[r2SCAN+rVV10] BaAuIn2Sn (space group I4mm): formation energy from the elements = -0.6 eV per atom
[r2SCAN meta-GGA] Li2MgSnS4 (space group I-4): formation energy from the elements = -1.2 eV per atom
[r2SCAN meta-GGA] ThRu3B2 (space group P6/mmm): formation energy from the elements = -0.5 eV per atom
[rev-vdW-DF2] YAlC (space group Cmcm): formation energy from the elements = -0.5 eV per atom